Calculated properties

RuNbP (space group Pnma, No. 62), r2SCAN structure, axes b < a < c by HSE06 hybrid DFT => areal ballistic conductance for transport normal to the (001) plane 0.126 ×10¹⁵ S/m², areal ballistic conductance for transport normal to the (100) plane 0.174 ×10¹⁵ S/m², areal ballistic conductance for transport normal to the (010) plane 0.184 ×10¹⁵ S/m², areal ballistic conductance for transport normal to the (110) plane 0.188 ×10¹⁵ S/m², areal ballistic conductance for transport normal to the (101) plane 0.159 ×10¹⁵ S/m², areal ballistic conductance for transport normal to the (011) plane 0.177 ×10¹⁵ S/m²
amorphous InGaZnO4 (cooled at 270 K/ps), O atom (bonded to 3 In and 1 Zn; 3.43 Å from the defect) at an O vacancy (charge +2; the missing O was bonded to 1 In and 3 Zn; nearest metals Zn at 1.9 Å, Zn at 2.1 Å, In at 2.6 Å, Zn at 2.9 Å and Ga at 3.3 Å) by LAK on r2SCAN geometries (remark: such values missed their lab check; a learned potential made the glass; includes a lasting rearrangement of the glass) => nuclear quadrupole coupling constant C_Q of ¹⁷O 2.93 MHz
amorphous In2O3, O atom (bonded to 4 In; 3.52 Å from the defect) at an O vacancy (charge 0; the missing O was bonded to 4 In; nearest metals In at 2.0 Å, In at 2.0 Å, In at 2.4 Å, In at 2.7 Å and In at 4.0 Å) by r2SCAN meta-GGA (remark: not checked against measurements; a learned potential made the glass; it may ionize in a larger cell; with the core hole its sign may differ) => initial-state contribution to the O 1s binding energy shift from the average over O atoms in the defect-free film 0.26 eV, O 1s binding energy shift without final-state effects, relative to the same atom in the absence of the defect -0.11 eV
gaseous Zn(iPr)2, name: diisopropylzinc by binary-encounter-Bethe (BEB) theory on Hartree-Fock orbitals with an ωB97M-V threshold (remark: not checked against measurements) => peak value of the total electron ionisation cross-section Q_ion 19.4 Å², electron energy E_max at peak ionization cross section 75 eV
gaseous Nb(SH)3, name: tris(sulfanyl)niobium by r2SCAN-D4//ωB97X-D3(BJ) (remark: the singlet is spin-contaminated, so the true gap is probably about twice this; the neutral has a lower form) => electronic energy of the singlet state with respect to the triplet state 0.26 eV
an O vacancy with added H and F near the interface of amorphous Al2O3 on amorphous InGaZnO4, 1.5 Å into the amorphous InGaZnO4 from interface 1 by r2SCAN meta-GGA (remark: one site in one model; a nearby site is lower; a lower state of another sort isn't counted; a lower structure may be missing; not checked against measurements) => binding energy (positive if bound) relative to a free H atom and a free F atom (charge +2 before and after) 8.65 eV, binding energy (positive if bound) relative to a free H atom and a free F atom (Fermi level at the VBM of amorphous InGaZnO4) 8.65 eV, binding energy (positive if bound) relative to a free H atom and a free F atom (Fermi level at mid-gap of amorphous InGaZnO4) 8.65 eV, binding energy (positive if bound) relative to a free H atom and a free F atom (Fermi level at the CBM of amorphous InGaZnO4) 8.65 eV
H in place of one Ir atom 4.4 Å below the Al/Ir-terminated IrAl(110) surface, H sits at the side of the vacancy, whose formation is included by r2SCAN+rVV10 on rescaled rev-vdW-DF2 geometries (remark: the same calculation in rev-vdW-DF2 missed its lab check on pure metals) => substitution energy (H taken from gaseous ½ H2, Ir returned to solid Ir) 2.06 eV
gaseous SOF2, name: thionyl fluoride by ωB97M-V//ωB97X-D3(BJ) => adiabatic electron affinity 1.11 eV
a 3-atom Rh cluster on α-cristobalite SiO2(101) with 4.9 Si-CH3 per nm², lowest form found, unreacted with the surface by r2SCAN+rVV10 (remark: this method missed its lab check; an atom lies within the surface; rests on an intact structure that is metastable against reacting with the surface) => energy per atom to break the cluster up completely into isolated adatoms on the surface 0.78 eV, energy required to detach a single atom from the cluster onto the bare surface as an isolated adatom 1.63 eV
amorphous In-Ga-Zn oxide (In:Ga:Zn = 1:1:2), Zn atom (bonded to 4 O at 1.94 to 1.99 Å), defect-free, quenched sample 2 by r2SCAN with semicore states (remark: such values missed their lab check; a learned potential made the glass) => ⁶⁷Zn quadrupolar coupling constant C_Q 11.0 MHz
gaseous HO2, name: hydroperoxyl radical by ωB97X-D3(BJ) => bond length r(O-H) 0.975 Å, distance between the O atoms 1.313 Å, H-O-O angle 106 degrees
bare ruthenium(0001), (cyclopentadienyl)tris(dimethylamido)hafnium adsorbed on a full inhibitor layer of diethyl sulfide (bound by Et2S → C2H5S* + C2H5*; 2.5 per nm²), less one molecule per cell,, 1.57 nm² cell by transition-state theory on optB88-vdW//r2SCAN+rVV10 (remark: not checked against measurements; with estimated vibrations) => Arrhenius desorption activation energy of the intact molecule at 250 °C 1.75 eV, log10[k_des,mol (s⁻¹)] at 150 °C 3.0, log10[k_des,mol (s⁻¹)] at 250 °C 7.0, log10[k_des,mol (s⁻¹)] at 350 °C 9.7
protonolysis reaction MoCl4 + (CH3)3CNH2 → Mo((CH3)3CNH)Cl3 + HCl in the gas phase by transition-state theory with Eckart tunneling on r2SCAN-D4//ωB97X-D3(BJ) (remark: the same calculation in ωB97M-V missed its lab check on rates) => log10 of the high-pressure-limit rate constant (cm³ molecule⁻¹ s⁻¹) at 100 °C -19.0, log10 of the high-pressure-limit rate constant (cm³ molecule⁻¹ s⁻¹) at 200 °C -18.1, log10 of the high-pressure-limit rate constant (cm³ molecule⁻¹ s⁻¹) at 300 °C -17.5, log10 of the high-pressure-limit rate constant (cm³ molecule⁻¹ s⁻¹) at 400 °C -17.0
Ir⁺ + PH3 + 2e⁻ product channel in the electron ionization of gas-phase Ir(PH3) by r2SCAN-D4//ωB97X-D3(BJ) (remark: not checked against measurements; a ground state's spin is unsure) => thermochemical threshold Eth(0 K) 11.12 eV
the reaction SiH2OCH3* → SiHOCH3* + H* on Si-terminated ZrSi2(021) (axes c < a < b) by harmonic transition-state theory on optB88-vdW//rev-vdW-DF2 (remark: the same calculation in rev-vdW-DF2 missed its lab check on barriers) => log₁₀ of the forward rate constant kf (s⁻¹) at 200 °C 6.6, log₁₀ of the forward rate constant kf (s⁻¹) at 300 °C 7.6, log₁₀ of the forward rate constant kf (s⁻¹) at 400 °C 8.3, log10 kb (s⁻¹ per site, unit coverages) at 300 °C 7.9
gaseous GaMe(iBu)⁺, singlet, cation of: isobutyl(methyl)gallium by ωB97X-D3(BJ) => Hirshfeld atomic charge of Ga 0.77 e, Hirshfeld charge of the methyl ligand 0.04 e, Hirshfeld charge on the isobutyl ligand 0.19 e
gas-phase reaction SF4 → SF3 + F by ωB97M(2)//PBE0-D3(BJ) (remark: not checked against measurements) => DH_298 (bond dissociation enthalpy) 392.0 kJ mol⁻¹
tetragonal (P42/nmc) ZrO2 with Ge on 6.25% of the cation sites, clamped to the polar phase's (001) plane at +3% biaxial strain, in its own lowest orientation, one quasi-random Zr30Ge2O64 cell by r2SCAN meta-GGA (remark: not checked against measurements; the tetragonal cell is distorted, and is tetragonal only on average) => direction-averaged optical permittivity 4.75
clean (111) surface of aluminum, Cl atom (bonded to Zr; one of 2 alike) of intact adsorbed ZrCl4, coverage 0.91 per nm² by RPBE ΔSCF on r2SCAN+rVV10 geometries (remark: not checked against measurements) => Cl 2p3/2 binding energy plus the adsorbate-free surface's work function minus the 2p3/2 binding energy of Cl bonded to Zr in gaseous ZrCl4 -3.63 eV
dissociation of rearranged WOBr4⁺ into WOBr3⁺ and Br in the gas phase by ωB97M-V//ωB97X-D3(BJ) (remark: not checked against measurements) => fragmentation energy at 0 K 0.43 eV
the aqueous reaction HF + H8N4Si2 (SMILES N[Si]1(N)N[SiH2]N1) → SiF(NH2)2(NHSiH2NH2), undissociated molecules at 1 mol/L in pure water, no explicit solvent by PBE0-D3(BJ)/SMD//B3LYP-D4 (remark: checked against only a few measurements; the continuum hydrates HF too weakly) => ΔG of reaction (25 °C) -125.6 kJ mol⁻¹
the gas-phase dissociation TiOCl2 → TiCl2 + O by B2GP-PLYP-D3(BJ)//ωB97X-D3(BJ) (remark: not checked against measurements) => bond strength (BDE, 0 K) 6.83 eV
isolated neutral Rh–Pt diatomic system, lowest electronic state found, relative to the separate atoms by scalar-relativistic LDA (remark: not checked against measurements) => energy relative to the separated atoms at R = 0.9 Å 415.2 eV, energy relative to the separated atoms at R = 1 Å 249.6 eV
β-trisilicon tetranitride, Ti interstitial (Ti_i), net spin 2 μB at charge 0 and 1 μB at charge -1, in a metastable form at charge -1 by DD-r2SCAN (remark: one charge is never the lowest (negative U)) => charge-state transition level (0/-1) referenced to the VBM 6.30 eV, charge-state transition level (0/-1) under the CBM 0.65 eV
P21/c ZrO2 with 3.12% of the cations replaced by Ba, charge-balanced by O vacancies at 1.56% site concentration, clamped to the polar phase's (111) plane at +1% biaxial strain, in its own lowest orientation, one quasi-random Zr31BaO63 cell by HSE06 on r2SCAN+rVV10 geometries (remark: not checked against measurements) => calculated Eg (counting any defect levels) 5.32 eV
the reaction Cu(hfac)(vtms)(g) + 3 AlH3(N(CH3)3)(g) → CuAl2(s) + AlH2(hfac)(g) + vtms(g) + 3 N(CH3)3(g) + 7/2 H2(g), hfac: hexafluoroacetylacetonate, vtms: vinyltrimethylsilane, SiC5H12 by ωB97M(2) with measured sublimation enthalpies and rev-vdW-DF2's formation energy of the solid (remark: the same calculation in ωB97M-V missed its lab check) => ΔHr at 298 K -0.76 eV
InAs (space group F-43m) doped with Si to 1.1×10²¹ cm⁻³ (6.25% substitution of As), periodic array of neutral dopants, at the undoped r2SCAN+rVV10 lattice, no spin-orbit coupling by r2SCAN meta-GGA (remark: the same calculation in HSE06 missed its lab check) => calculated ΔEg on doping (host-like band edges) 0.035 eV
amorphous Ga-Zn oxide (Ga:Zn = 1:1), Zn atom (bonded to 4 O; 3.84 Å from the defect) at an O vacancy holding one H (charge -1; as H on metal; the missing O was bonded to 2 Ga and 2 Zn; nearest metals Ga at 1.5 Å, Ga at 1.6 Å, Zn at 1.9 Å, Zn at 2.4 Å and Zn at 2.9 Å) by LAK on r2SCAN geometries (remark: such values missed their lab check; a learned potential made the glass; metals trap two of the electrons, and in HSE06 such forms are almost never as stable as charge +1) => ⁶⁷Zn quadrupolar coupling constant C_Q -21.9 MHz
a-TiO2 (4.1 OH/nm²), reaction Ru(dmbd)(CO)3 → Ru(dmbd)(CO)2* + CO (Ru(dmbd)(CO)3 = tricarbonyl(2,3-dimethylbutadiene)ruthenium), 1.46 nm² cell, gas at 10 Pa by transition-state theory on HSE06-D3(BJ)//r2SCAN+rVV10 (remark: r2SCAN+rVV10 missed its lab check on sticking probabilities; one patch of a glass that a learned potential made; with estimated vibrations) => log10 of the site-normalized net reaction rate in s⁻¹ at 150 °C, with competing channels neglected -9.8, log10 of the site-normalized net reaction rate in s⁻¹ at 250 °C, with competing channels neglected -8.2, log10 of the site-normalized net reaction rate in s⁻¹ at 350 °C, with competing channels neglected -7.0, log10 of the site-normalized net reaction rate in s⁻¹ at 450 °C, with competing channels neglected -6.2
TiO2/HfO2 superlattice (rutile phase, (100) stacking), 1 and 1 cation planes in turn, stress-free, space group Cmm2, the ideal rutile cell's axes by r2SCAN+rVV10 (remark: not checked against measurements) => lattice constant a 4.699 Å, cell parameter along the b axis 4.699 Å, lattice constant c 3.125 Å, volume per formula unit 34.49 Å^3, maximum deviation of the cell angles from 90° 1.2 °
gas-phase reaction HfPh(OMe)3 → Hf(OMe)3 + Ph by a collision-limit estimate on r2SCAN-D4//PBE0-D3(BJ) (remark: not checked against measurements) => upper bound on log10(k∞/s⁻¹) at 200 °C -16.7, upper bound on log10(k∞/s⁻¹) at 300 °C -10.2, upper bound on log10(k∞/s⁻¹) at 400 °C -5.6
amorphous In-Ga-Zn-O (In:Ga:Zn = 1:4:1), Ga atom (bonded to 4 O at 1.83 to 1.89 Å) (the 2nd highest in coupling of 3 such), defect-free, quenched sample 2 by r2SCAN meta-GGA (remark: such values missed their lab check; a learned potential made the glass) => ⁷¹Ga quadrupole coupling constant (C_Q) 13.3 MHz, asymmetry ηQ of the quadrupole coupling tensor 0.35